At the r2SCAN meta-GGA level, Fe3IrO6 (Ia-3) shows a total magnetic moment per atom of 0.0 μB/atom.